Calculated properties

formula; space group; system; theory; remark; result
α-N; No. 205; P = 2 GPa; r2SCAN+D3(BJ); doubtful: the pseudopotential, basis or grid may have caused an error; mean atomic volume 16 Å³/atom
SnSSe; No. 186; -; LDA+SOC; -; effective mass of electrons 0.30 m0
2H-NbS2; P63/mmc; +0.75% uniaxial strain along [1-100]; GFN1-xTB (tight binding); doubtful: it relaxed to a cell whose proportions differ from the given one's by over 8%; "N(E) within ~0.2 eV of EF 1.382 states/eV per atom; E_strained − E_unstrained -0.590 meV per atom; uniaxial normal stress (compression negative) -0.085 GPa"
Bi₂InS₄I; No. 12; biaxially strained by +3% in the (001) plane; GGA-PBEsol; -; effective mass of electrons 0.36 m0